[MACE-MPA-0 (machine-learned potential)] Zn₃Cd₂MgO₆ (space group Cm), neutral cadmium vacancy (V_Cd) (site 1 of 2), 36-atom supercell, elemental reference states: energy of formation = 3.6 eV
[PET-OMAD-S (machine-learned potential)] Ga₃In₄P₆As (space group Cm), neutral phosphorus vacancy (V_P) (site 2 of 6), 28-atom supercell, elemental reference states: energy of formation = 2.5 eV
[PET-MAD-S 1.6 (machine-learned potential)] Zr₂PbMgS₆ (space group Pm), neutral zirconium vacancy (V_Zr), 30-atom supercell, elemental reference states: energy of formation = 5.1 eV
[DFT-r2SCAN] TeSe₅ (space group P1), neutral selenium vacancy (V_Se) (site 5 of 5), in the tellurium-rich limit, using a cell of 30 atoms (remark: doubtful: it includes the strain energy of another functional's geometry): energy of formation = 0.9 eV
[DFT-PBEsol] Al₂AsP (space group P4̄m2), neutral antisite aluminum on the arsenic sublattice (Al_As), 32-atom supercell, elemental reference states: energy of formation = 3.9 eV
[SevenNet-0 (machine-learned potential)] GeSiO₄ (space group P2₁), neutral fluorine in an interstitial position (Fᵢ), 24-atom supercell, elemental reference states: energy of formation = 0.0 eV
[PET-OMat-S (machine-learned potential)] Hf3S2Se2Te2, neutral Hf vacancy (next to 1 S, 3 Se and 2 Te) in a sheet, 27-atom cell, from the pure elements: energy of formation = 5.5 eV
[DFT (LDA)] Zr₄H₇O (space group P4̄3m), neutral zirconium vacancy (V_Zr), 24-atom supercell, elemental reference states (remark: doubtful: it includes the strain energy of another functional's geometry): energy of formation = 3.6 eV
[MACE-MPA-0 (machine-learned potential)] AlGa₅As₆ (space group P3m1), neutral antisite aluminum on the arsenic sublattice (Al_As) (site 5 of 6), 36-atom supercell, elemental reference states: energy of formation = 1.9 eV
[PET-OMat-S (machine-learned potential)] Si₂CGe (space group Pm), neutral germanium vacancy (V_Ge) (site 3 of 3), 24-atom supercell, elemental reference states: energy of formation = 1.3 eV
[PET-OMat-S (machine-learned potential)] Hf₂CN (space group P4/mmm), neutral nitrogen vacancy (V_N), 32-atom supercell, elemental reference states: energy of formation = 3.8 eV
[SCAN] MoWSe₃Te (space group P3m1), neutral lithium in an interstitial position (Liᵢ), 24-atom supercell, elemental reference states (remark: doubtful: it includes the strain energy of another functional's geometry): energy of formation = 0.0 eV
[DFT (LDA)] GaInN₂ (space group P3m1), neutral nitrogen vacancy (V_N) (next to 1 Ga and 3 In), 36-atom supercell, elemental reference states (remark: doubtful: it includes the strain energy of another functional's geometry): energy of formation = 2.0 eV
[SCC-DFTB (tight binding)] Si (silicon) (space group Cmcm), neutral vacancy (V_Si) (site 2 of 2), referenced to the elemental phases, 32 atoms per supercell, biaxial ε_∥ = +1% in (112̄0): energy of formation = 4.2 eV
[DFT-PBEsol] SnSi₃Ge₄ (space group I4̄2m), neutral tin self-interstitial (Snᵢ), 32-atom supercell, elemental reference states (remark: doubtful): energy of formation = 3.4 eV
[DFT-PBE] H-phase AlTi₂C, neutral antisite aluminum on the carbon sublattice (Al_C), 32-atom supercell, elemental reference states: energy of formation = 6.1 eV
[DFT-PBE] Al₃PAs₂ (space group P3m1), neutral arsenic vacancy (V_As) (site 2 of 2), 54-atom supercell, elemental reference states (remark: doubtful): energy of formation = 3.8 eV
[DFT-r2SCAN] HfIr3 (space group Pm-3m), neutral Ir vacancy, 32-atom cell, Hf-rich: energy of formation = 1.9 eV
[PET-OMat-S (machine-learned potential)] TiMg₂GeO₆ (space group R3), neutral titanium vacancy (V_Ti), 40-atom supercell, elemental reference states: energy of formation = 14.4 eV
[DFT (LDA)] zinc-blende gallium arsenide (space group F4̄3m), neutral antisite arsenic on the gallium sublattice (As_Ga), in the gallium-rich limit, using a cell of 32 atoms (remark: doubtful: it includes the strain energy of another functional's geometry): energy of formation = 2.6 eV
[PET-OMAD-S (machine-learned potential)] Nb₃WS₇Se (space group P3m1), neutral antisite tungsten on the niobium sublattice (W_Nb) (site 3 of 3), 36-atom supercell, elemental reference states (remark: doubtful: it includes the strain energy of another functional's geometry): energy of formation = 0.6 eV
[DFT-PBEsol] ZrCo₂Si₂ (space group I4/mmm), neutral cobalt vacancy (V_Co), 25-atom supercell, elemental reference states: energy of formation = 1.6 eV
[PET-MAD-S 1.6 (machine-learned potential)] NbWMo2S8 (space group Pmm2), neutral S vacancy (next to 2 Mo and 1 Nb), 24-atom cell, from the pure elements (remark: doubtful: it includes the strain energy of another functional's geometry): energy of formation = 3.0 eV
[DFT-r2SCAN] Li2MgMn3O8 (space group R-3m), neutral Li vacancy, 28-atom cell, from the pure elements (remark: doubtful: it includes the strain energy of another functional's geometry): energy of formation = 5.6 eV